DFT results

Crystal & Space group & System & Method & Remark & Result & expt. \\
\hline
WPt3S8 & P-3m1 & - & HSE03 & - & calculated bandgap 0.00 eV & - \\
Bi1 Cs1 K2 & Fm-3m & - & PET-OMAD-S (machine-learned potential) & - & compression modulus 12 GPa & - \\
As1 B2 P1 & Cm & - & DFT-PBEsol & - & formation energy from the elements -0.22 eV per atom & - \\
SnNbGe2 & Pmc21 & - & DFT-r2SCAN & - & minimum optical phonon frequency ω_min at the Γ point (imaginary modes negative) 64.12 cm^-1 & - \\
Ga1 Li1 O6 Sn2 & R3 & - & DFT-PBEsol & without LO-TO splitting & highest-frequency Γ mode without LO–TO splitting 680 cm^-1 & - \\
B4 In1 P4 Sb1 & I-4 & - & PET-OMat-S (machine-learned potential) & - & V/N 15.2 Å³ per atom & - \\
Ru2PtNi & Cmmm & +2.4% biaxial strain in the (100) plane & DFT-r2SCAN & - & d_max from Pt to its first coordination shell 2.719 angstrom; out-of-plane strain normal to (100) -2.083 % & - \\
ordered CsAl0.5Ga0.5F4 & I4/mmm & - & DFT-PBEsol & - & compression modulus 55 GPa & - \\
wurtzite magnesium telluride & P63mc & - & B1WC & - & calculated lowest direct bandgap 3.295 eV & band gap 3.49 eV (β, wurtzite, direct) \\
CaF2 & Fm-3m & -2.25% uniaxial strain along [111], other dimensions held & DFT-PBEsol & - & calculated lowest direct bandgap 7.593 eV & unstrained CaF2 (fluorite, Fm-3m): smallest direct gap 11.7 eV (single crystal, Γ15-Γ1 interband transition, above exciton peak, reflection spectra) \\
ordered Cd0.75Hg0.25Se0.25Te0.75 & R3m & - & HISS & - & calculated bandgap 1.16 eV & - \\
ordered Si0.875Sn0.125 & I-42m & - & DFT-PBEsol & - & single-crystal elastic constant C33 138.1 GPa; single-crystal elastic constant C44 65.57 GPa; Hill-averaged Poisson ratio 0.236; calculated Vickers hardness (empirical relation) 8.189 GPa; vL (polycrystal) 7.186 km s⁻¹; aggregate shear-wave velocity VS 4.225 km s⁻¹ & - \\